Computed values

r²SCAN predicts that an O atom (of a hydroxyl; neighbours In at 2.20 Å (which has 6 O), In at 2.21 Å (5 O); H at 1.002 Å; 1.0 Å from the defect) at interstitial H (charge +1; as a hydroxyl; nearest metals In at 2.4 Å, In at 2.6 Å, Ga at 3.0 Å, In at 3.1 Å and In at 3.3 Å) in a-InGaZnO (In:Ga:Zn = 3:2:1) (remark: not checked against measurements; a learned potential made the glass; without the cell's charged background, about 0.2 eV higher per unit of positive charge; with the core hole its sign may differ) has an initial-state O 1s binding-energy shift (relative to its element's mean in the defect-free film) of 0.50 eV and an initial-state O 1s binding-energy shift (relative to the same atom without the defect) of 0.45 eV.

r²SCAN gives an O atom (bonded to 3 In and 1 Zn; 3.81 Å from the defect) at an O vacancy holding one H (charge +1; as H on metal; the missing O was bonded to 2 In and 2 Zn; nearest metals Zn at 2.0 Å, In at 2.1 Å, In at 2.4 Å, Zn at 2.5 Å and Zn at 3.5 Å) in a-InGaZnO (In:Ga:Zn = 2:1:3) (remark: not checked against measurements; a learned potential made the glass; without the cell's charged background, about 0.2 eV higher per unit of positive charge; with the core hole its sign may differ) an initial-state O 1s binding-energy shift (relative to its element's mean in the defect-free film) of 0.19 eV and an initial-state O 1s binding-energy shift (relative to the same atom without the defect) of 0.24 eV.

r²SCAN gives an O atom (bonded to 2 Ga and 1 Zn; 3.96 Å from the defect) at an O vacancy (charge 0; the missing O was bonded to 2 Ga and 1 Zn; nearest metals Ga at 1.6 Å, Ga at 1.6 Å, Zn at 2.3 Å, Ga at 2.9 Å and Ga at 3.2 Å) in amorphous Ga-Zn-O with Ga:Zn = 5:1 (remark: not checked against measurements; a learned potential made the glass; with the core hole its sign may differ) an initial-state O 1s binding-energy shift (relative to its element's mean in the defect-free film) of 0.03 eV and an initial-state O 1s binding-energy shift (relative to the same atom without the defect) of 0.04 eV.

r²SCAN predicts that an O atom (bonded to 3 Ga; to 4 Ga without the defect; 3.06 Å from the defect) at an O vacancy (charge 0; the missing O was bonded to 1 In and 2 Ga; nearest metals Ga at 1.6 Å, Ga at 2.1 Å, In at 2.2 Å, Ga at 3.0 Å and Ga at 3.3 Å) in amorphous In-Ga-O with In:Ga = 1:5 (remark: not checked against measurements; a learned potential made the glass; with the core hole its sign may differ) has an initial-state O 1s binding-energy shift (relative to its element's mean in the defect-free film) of 0.16 eV and an initial-state O 1s binding-energy shift (relative to the same atom without the defect) of -0.27 eV.

r²SCAN gives an O atom (bonded to 3 In and 1 Zn; 2.95 Å from the defect) at interstitial H (charge -1; as a hydroxyl; nearest metals In at 2.5 Å, In at 2.6 Å, In at 2.8 Å, In at 2.9 Å and In at 3.3 Å) in amorphous In-Zn-O with In:Zn = 1:2 (remark: not checked against measurements; a learned potential made the glass; metals trap two of the electrons, and in HSE06 such forms are almost never as stable as charge +1; includes a lasting rearrangement of the glass; without the cell's charged background, about 0.2 eV higher per unit of positive charge; with the core hole its sign may differ) an initial-state O 1s binding-energy shift (relative to its element's mean in the defect-free film) of 0.04 eV and an initial-state O 1s binding-energy shift (relative to the same atom without the defect) of 0.04 eV.

r²SCAN predicts that an O atom (bonded to 3 In; 3.23 Å from the defect) at interstitial H (charge -1; as H on metal; nearest metals In at 1.8 Å, In at 1.9 Å, In at 3.0 Å, In at 3.1 Å and In at 3.1 Å) in amorphous In-Ga oxide (In:Ga = 3:1) (remark: not checked against measurements; a learned potential made the glass; usually not the lowest form at this charge; without the cell's charged background, about 0.2 eV higher per unit of positive charge; with the core hole its sign may differ) has an initial-state O 1s binding-energy shift (relative to its element's mean in the defect-free film) of -0.26 eV and an initial-state O 1s binding-energy shift (relative to the same atom without the defect) of -0.17 eV.

r²SCAN gives an O atom (bonded to 1 Ga and 3 Zn; 3.36 Å from the defect) at an O vacancy (charge +2; the missing O was bonded to 1 Ga and 2 Zn; nearest metals Zn at 1.9 Å, Ga at 2.4 Å, Zn at 2.4 Å, Ga at 2.7 Å and Zn at 2.8 Å) in amorphous Ga-Zn-O with Ga:Zn = 1:1 (remark: not checked against measurements; a learned potential made the glass; without the cell's charged background, about 0.2 eV higher per unit of positive charge; with the core hole its sign may differ) an initial-state O 1s binding-energy shift (relative to its element's mean in the defect-free film) of 0.42 eV and an initial-state O 1s binding-energy shift (relative to the same atom without the defect) of 0.35 eV.

r²SCAN predicts that an O atom (bonded to 3 Ga; 3.62 Å from the defect) at an O vacancy holding one H (charge +1; as H on metal; the missing O was bonded to 1 In, 1 Ga and 1 Zn; nearest metals Ga at 1.8 Å, Zn at 2.3 Å, In at 2.6 Å, Ga at 3.2 Å and Zn at 3.3 Å) in a-InGaZnO (In:Ga:Zn = 1:2:1) (remark: not checked against measurements; a learned potential made the glass; without the cell's charged background, about 0.2 eV higher per unit of positive charge; with the core hole its sign may differ) has an initial-state O 1s binding-energy shift (relative to its element's mean in the defect-free film) of 0.43 eV and an initial-state O 1s binding-energy shift (relative to the same atom without the defect) of -0.05 eV.

r²SCAN predicts that an O atom (bonded to 2 In and 1 Ga; 1.66 Å from the defect) at interstitial H (charge -1; as a hydroxyl; nearest metals Ga at 2.3 Å, Zn at 2.6 Å, In at 2.7 Å, Ga at 2.8 Å and In at 2.8 Å) in a-InGaZnO (In:Ga:Zn = 3:1:2) (remark: not checked against measurements; a learned potential made the glass; it may ionize in a larger cell; metals trap two of the electrons, and in HSE06 such forms are almost never as stable as charge +1; without the cell's charged background, about 0.2 eV higher per unit of positive charge; with the core hole its sign may differ) has an initial-state O 1s binding-energy shift (relative to its element's mean in the defect-free film) of 0.06 eV and an initial-state O 1s binding-energy shift (relative to the same atom without the defect) of 0.35 eV.

r²SCAN predicts that an O atom (bonded to 1 Ga and 2 Zn; to 2 Ga and 2 Zn without the defect; 2.16 Å from the defect) at an O vacancy holding one H (charge +1; as H on metal; the missing O was bonded to 2 Ga and 2 Zn; nearest metals Ga at 2.2 Å, Zn at 2.4 Å, Ga at 2.4 Å, Zn at 2.6 Å and Ga at 3.5 Å) in amorphous Ga-Zn oxide (Ga:Zn = 2:1) (remark: not checked against measurements; a learned potential made the glass; without the cell's charged background, about 0.2 eV higher per unit of positive charge; with the core hole its sign may differ) has an initial-state O 1s binding-energy shift (relative to its element's mean in the defect-free film) of -0.09 eV and an initial-state O 1s binding-energy shift (relative to the same atom without the defect) of 0.49 eV.

r²SCAN predicts that an O atom (bonded to 3 Ga; 2.98 Å from the defect) at an O vacancy (charge +2; the missing O was bonded to 1 Ga and 3 Zn; nearest metals Zn at 2.3 Å, Zn at 2.4 Å, Zn at 2.7 Å, Ga at 3.0 Å and Ga at 3.5 Å) in amorphous Ga-Zn oxide (Ga:Zn = 1:2) (remark: not checked against measurements; a learned potential made the glass; without the cell's charged background, about 0.2 eV higher per unit of positive charge; with the core hole its sign may differ) has an initial-state O 1s binding-energy shift (relative to its element's mean in the defect-free film) of 1.07 eV and an initial-state O 1s binding-energy shift (relative to the same atom without the defect) of 0.20 eV.

r²SCAN gives an O atom (bonded to 3 Ga; 2.37 Å from the defect) at an O vacancy (charge 0; the missing O was bonded to 3 Ga; nearest metals Ga at 1.4 Å, Ga at 1.6 Å, Ga at 2.3 Å, In at 3.2 Å and In at 3.7 Å) in amorphous In-Ga-O with In:Ga = 1:2 (remark: not checked against measurements; a learned potential made the glass; includes a lasting rearrangement of the glass; with the core hole its sign may differ) an initial-state O 1s binding-energy shift (relative to its element's mean in the defect-free film) of 0.50 eV and an initial-state O 1s binding-energy shift (relative to the same atom without the defect) of 0.74 eV.

r²SCAN gives an O atom (bonded to 1 In, 1 Ga and 2 Zn; 3.96 Å from the defect) at an O vacancy with one H 2.3 Å away (charge -1; as H on metal; the missing O was bonded to 3 In and 1 Ga; the metals nearest to the vacant site are In at 1.9 Å, In at 1.9 Å, Ga at 2.1 Å, In at 2.6 Å and Ga at 3.6 Å) in amorphous InGaZnO4 (remark: not checked against measurements; a learned potential made the glass; it may ionize in a larger cell; metals trap two of the electrons, and in HSE06 such forms are almost never as stable as charge +1; without the cell's charged background, about 0.2 eV higher per unit of positive charge; with the core hole its sign may differ) an initial-state O 1s binding-energy shift (relative to its element's mean in the defect-free film) of -0.23 eV and an initial-state O 1s binding-energy shift (relative to the same atom without the defect) of 0.04 eV.

r²SCAN gives an O atom (bonded to 3 In and 1 Ga; 3.13 Å from the defect) at an O vacancy (charge +2; the missing O was bonded to 2 In and 1 Ga; nearest metals Ga at 2.0 Å, In at 2.2 Å, In at 2.5 Å, Ga at 3.3 Å and Zn at 3.6 Å) in a-InGaZnO (In:Ga:Zn = 2:1:2) (remark: not checked against measurements; a learned potential made the glass; includes a lasting rearrangement of the glass; without the cell's charged background, about 0.2 eV higher per unit of positive charge; with the core hole its sign may differ) an initial-state O 1s binding-energy shift (relative to its element's mean in the defect-free film) of 0.35 eV and an initial-state O 1s binding-energy shift (relative to the same atom without the defect) of 0.30 eV.

r²SCAN gives an O atom (neighbours Zn at 1.97 Å (which has 4 O), Zn at 2.00 Å (4 O), Zn at 2.05 Å (4 O), Zn at 2.16 Å (3 O); 2.59 Å from the defect) at an O vacancy with one H 2.1 Å away (charge -1; as H on metal; the missing O was bonded to 1 Ga and 2 Zn; the metals nearest to the vacant site are Ga at 1.5 Å, Zn at 1.6 Å, Zn at 1.9 Å, Ga at 3.3 Å and Zn at 3.4 Å) in a-InGaZnO (In:Ga:Zn = 1:1:4) (remark: not checked against measurements; a learned potential made the glass; it may ionize in a larger cell; metals trap two of the electrons, and in HSE06 such forms are almost never as stable as charge +1; without the cell's charged background, about 0.2 eV higher per unit of positive charge; with the core hole its sign may differ) an initial-state O 1s binding-energy shift (relative to its element's mean in the defect-free film) of -0.16 eV and an initial-state O 1s binding-energy shift (relative to the same atom without the defect) of -0.57 eV.

r²SCAN gives an O atom (bonded to 1 In and 2 Ga; 2.75 Å from the defect) at an O vacancy holding one H (charge -1; as H on metal; the missing O was bonded to 1 In, 1 Ga and 1 Zn; nearest metals Ga at 1.7 Å, In at 2.0 Å, Zn at 2.2 Å, Ga at 3.2 Å and Ga at 3.7 Å) in amorphous In-Ga-Zn oxide (In:Ga:Zn = 1:4:1) (remark: not checked against measurements; a learned potential made the glass; metals trap two of the electrons, and in HSE06 such forms are almost never as stable as charge +1; without the cell's charged background, about 0.2 eV higher per unit of positive charge; with the core hole its sign may differ) an initial-state O 1s binding-energy shift (relative to its element's mean in the defect-free film) of 0.61 eV and an initial-state O 1s binding-energy shift (relative to the same atom without the defect) of 0.43 eV.